WSi2 in I4/mmm, (213) surface, axes: 3.2 × 3.2 × 7.9 Å
functional: optB88-vdW//rev-vdW-DF2
remark: not checked against measurements
vacuum work function: 4.54 eV
experimental value: WSi2 (I4/mmm): work function 4.62 eV

two-monolayer pseudomorphic Ir film on Rh(111)
functional: RPBE
remark: the added element's arrangement is assumed
vacuum work function: 5.35 eV

titanium silicide (TiSi) in Pnma, orthorhombic, (100) face, outer planes as cut: Si/Si/Ti/Ti at depths of 0.0/0.6/1.4/2.4 Å, axes: 6.5 × 3.6 × 5.0 Å
functional: RPBE//rev-vdW-DF2
remark: not checked against measurements
vacuum work function: 4.85 eV

hafnium silicide (HfSi) in Pnma, orthorhombic, (110) face, outer planes as cut: Hf/Si/Si/Hf at depths of 0.0/0.4/0.7/1.2 Å, axes: 6.9 × 3.8 × 5.2 Å
functional: RPBE//rev-vdW-DF2
remark: not checked against measurements
vacuum work function: 3.64 eV

Cu in Fm-3m, cleavage through a sheet of Ru on Cu sites in the (111) plane, 4.52 Ru per nm² or 1 per 4 primitive cells of the plane, neutral cell, cut between atomic planes 2.06 Å apart, with Ru on the relaxed surface after cleaving
functional: DFT (r2SCAN)
vacuum work function (of the face with Ru): 4.95 eV

Co(0001) with Sb in a quarter of its top layer
functional: RPBE
remark: the added element's arrangement is assumed
vacuum work function: 4.28 eV

Rh2Si in Pnma, (110) surface, outer planes as cut: Rh/Rh/Rh/Rh at depths of 0.0/0.4/0.6/1.0 Å, axes: 5.5 × 3.9 × 7.4 Å
functional: r2SCAN+rVV10//rev-vdW-DF2
remark: not checked against measurements
vacuum work function: 4.54 eV

Fe(100) single-crystal surface
functional: r2SCAN+rVV10
vacuum work function: 3.82 eV